First-principles data

| formula | symmetry | method | result |
|---|---|---|---|
| MgHfZr₂N₄ | P2/m, #10 | r2SCAN | stiffness coefficient c46 5.9 GPa |
| Mg₅NbIr₆ | Immm, #71 | r2SCAN | stiffness coefficient c44 112 GPa; stiffness coefficient c55 67.1 GPa; stiffness coefficient c66 108 GPa |
| Zn₃TeO₆ | C2/c, #15 | r2SCAN | stiffness coefficient c11 212 GPa; stiffness coefficient c12 95.8 GPa; stiffness coefficient c13 92.6 GPa; stiffness coefficient c22 255 GPa; stiffness coefficient c23 108 GPa; stiffness coefficient c33 188 GPa |
| Pr₂Fe₂Si₂C | C2/m, #12 | r2SCAN | stiffness coefficient c44 74.5 GPa; stiffness coefficient c55 44.1 GPa; stiffness coefficient c66 64.8 GPa; stiffness coefficient c15 0.4 GPa; stiffness coefficient c25 1.7 GPa; stiffness coefficient c35 -35.6 GPa |
| Zr₃IrPd₂ | Cmmm, #65 | r2SCAN | stiffness coefficient c44 22.2 GPa; stiffness coefficient c55 50.2 GPa; stiffness coefficient c66 13.8 GPa |
| PdTeSe₃ | P-1, #2 | r²SCAN+rVV10 | stiffness coefficient c11 45.4 GPa; stiffness coefficient c12 5.7 GPa; stiffness coefficient c13 0.6 GPa; stiffness coefficient c22 96.1 GPa; stiffness coefficient c23 23.3 GPa; stiffness coefficient c33 51.0 GPa |
| ScZr₂Ga | P4/mmm, #123 | r2SCAN | stiffness coefficient c11 129 GPa; stiffness coefficient c12 75.4 GPa; stiffness coefficient c13 61.6 GPa; stiffness coefficient c33 120 GPa; stiffness coefficient c44 60.7 GPa; stiffness coefficient c66 44.6 GPa |
| MoO(PO4) | Cc | r²SCAN+U | stiffness coefficient c46 -1.7 GPa |
| NbVCu | P2₁/m, #11 | r2SCAN | stiffness coefficient c46 4.1 GPa |
| CaIr₂Ga₃ | Cmcm, #63 | r2SCAN | stiffness coefficient c11 122 GPa; stiffness coefficient c12 72.8 GPa; stiffness coefficient c13 57.7 GPa; stiffness coefficient c22 180 GPa; stiffness coefficient c23 84.7 GPa; stiffness coefficient c33 280 GPa |
| Sc₂FeSnSi | C2/m, #12 | r2SCAN | stiffness coefficient c11 176 GPa; stiffness coefficient c12 58.7 GPa; stiffness coefficient c13 47.0 GPa; stiffness coefficient c22 158 GPa; stiffness coefficient c23 64.2 GPa; stiffness coefficient c33 163 GPa |
| VCr₄Al | P4/mmm, #123 | r2SCAN | stiffness coefficient c11 242 GPa; stiffness coefficient c12 65.8 GPa; stiffness coefficient c13 48.4 GPa; stiffness coefficient c33 229 GPa; stiffness coefficient c44 97.2 GPa; stiffness coefficient c66 97.3 GPa |